r2SCAN run on wolframite-type gallium niobate finished: shear modulus (VRH average) = 83.55 GPa, modulus of elasticity (Hill average) = 222.0 GPa, ν (Hill average) = 0.329, longitudinal sound speed in the polycrystalline material = 7.451 km s⁻¹, aggregate shear-wave velocity V_S = 3.765 km s⁻¹, Debye temperature derived from elastic moduli = 571.3 K
vdW-DF-cx run on In₇AlPAs₇ (Pmm2, #25), neutral antisite P on the In sublattice (site 4 of 7), 32-atom supercell, referenced to the pure elements (remark: doubtful: it includes the strain energy of another functional's geometry) finished: E_f = 2.03 eV
r²SCAN+SOC run on Ca4Ag3Ge (R-3m), neutral B interstitial, 32-atom cell finished: mean density of states in a window of roughly ±0.4 eV centred on E_F = 0.438 states/eV per atom
r2SCAN run on Ba₆Ag₅Ga (C2/m, #12) finished: mean density of states in a window of roughly ±0.4 eV centred on E_F = 0.760 states/eV per atom
HSE06 run on Sc₂Cu₂Bi (P4/mbm, #127), neutral Cu vacancy, 30-atom supercell, referenced to the pure elements (remark: doubtful: it includes the strain energy of another functional's geometry) finished: E_f = 0.73 eV
Stillinger-Weber (force field) run on ordered Hg₀.₇₅Cd₀.₂₅Te (Pc, #7) finished: shear modulus (VRH average) = 15.70 GPa, modulus of elasticity (Hill average) = 41.92 GPa, frequency of the highest optical mode at Γ in the computed cell = 191.8 1/cm, ν (Hill average) = 0.335, longitudinal sound speed in the polycrystalline material = 2.900 km s⁻¹, aggregate shear-wave velocity V_S = 1.444 km s⁻¹
PBEsol run on Mg₂Pt₉Ag (P4/mmm, #123), Sn-for-Mg substitution, site fraction 1/8 finished: ΔE_sub = 0.80 eV
HSE06 run on Sc₃CoAl₅ (Amm2, #38), Ir-for-Co substitution, site fraction 1/4 finished: mean density of states in a window of roughly ±0.4 eV centred on E_F = 0.358 states/eV per atom
rVV10 run on HfSnPtS6 (P312), sheet, 4 layers finished: cleavage energy = 0.36 J m-2
PBEsol run on Hf₃V₃Ag₄ (Amm2, #38) finished: theoretical electronic band gap = 0.00 eV
r²SCAN+rVV10 run on Sc3BiS6 (P21/m) finished: directionally averaged hole effective mass (harmonic mean) = 0.740 mₑ
SCAN run on CsCl-type PdAl finished: mean density of states in a window of roughly ±0.4 eV centred on E_F = 0.302 states/eV per atom
PET-OMAD-S+D3(BJ) (machine-learned potential) run on Hf₂SnSSe₅ (Cm, #8), Bi-for-Se substitution (site 3 of 3), site fraction 1/30 finished: ΔE_sub = 1.35 eV
HSE06 run on Zr₂ZnAl (I4/mmm, #139), (100) surface, 4.3 Å thick film finished: mean density of states in a window of roughly ±0.2 eV centred on E_F = 1.358 states/eV per atom
HSEsol run on HfNb₂Mo₈ (C2/m, #12), (110) surface, 9.3 Å thick film (remark: doubtful: it includes the strain energy of another functional's geometry) finished: surface energy per unit area = 3.49 J m-2
HSE06 run on TaTi₃Ru₄ (Im3̄m, #229) finished: theoretical electronic band gap = 0.00 eV